First-principles data

monoclinic cesium thulium bismuth sulfide (Cs3TmBi2S6) (C2/m) / r2SCAN+rVV10 / mean atomic volume 29 Å³/atom
orthorhombic TaMnCoIr intermetallic (Pmmm) / r2SCAN / mean atomic volume 14 Å³/atom
La2Pt4SnSi3 (P-4m2) / r2SCAN / mean atomic volume 19 Å³/atom
hexagonal hafnium cobalt silicide (HfCo6Si4) (P-6m2) / r2SCAN / mean atomic volume 12 Å³/atom
triclinic Zr4O5N2 (P1) / r2SCAN / mean atomic volume 12 Å³/atom
AcN2 (C2/c) / r2SCAN / mean atomic volume 16 Å³/atom
orthorhombic Cu2CoGeSe4 (Pmn2_1) / r2SCAN / mean atomic volume 21 Å³/atom
monoclinic sodium manganese vanadium oxide (Na6Mn2V4O15) (P2/c) / r2SCAN+U / mean atomic volume 13 Å³/atom
In3CrCl6 (R-3c) / r2SCAN+U+rVV10 / mean atomic volume 28 Å³/atom
rhombohedral Y8P3SeS4 (R-3m) / r2SCAN / mean atomic volume 22 Å³/atom
Rb2LiNpS4 (P2/m) / r2SCAN+rVV10 / mean atomic volume 26 Å³/atom
orthorhombic potassium thallium magnesium fluoride (KTl2MgF5) (Immm) / r2SCAN / mean atomic volume 17 Å³/atom
cubic LaMgCuGa intermetallic (F-43m) / r2SCAN / mean atomic volume 21 Å³/atom
rhombohedral Sc4PdCuGa2 intermetallic (R-3m) / r2SCAN / mean atomic volume 18 Å³/atom
monoclinic magnesium niobium cobalt antimonide (MgNb2Co3Sb3) (Cc) / r2SCAN / mean atomic volume 17 Å³/atom
tetragonal Nb4VGa3 intermetallic (I4/mcm) / r2SCAN / mean atomic volume 16 Å³/atom
LaNi4Ag (P-6m2) / r2SCAN / mean atomic volume 15 Å³/atom
ZnNi2WO6 (R3) / r2SCAN+U / mean atomic volume 11 Å³/atom
trigonal lithium thallium rhenium chloride (LiTlReCl6) (P-31c) / r2SCAN+rVV10 / mean atomic volume 27 Å³/atom
rhombohedral lithium holmium erbium sulfide (Li4HoEr3S8) (R-3m) / r2SCAN / mean atomic volume 20 Å³/atom
trigonal strontium manganese tantalum oxide (Sr3Mn2TaO9) (P-3m1) / r2SCAN+U / mean atomic volume 12 Å³/atom
hexagonal platinum titanium nitride (PtTi3N2) (P6_3/mmc) / r2SCAN / mean atomic volume 12 Å³/atom
orthorhombic YNi6Pt6 intermetallic (Immm) / r2SCAN / mean atomic volume 14 Å³/atom
monoclinic SrSn(AsO4)2 (C2/m) / r2SCAN / mean atomic volume 14 Å³/atom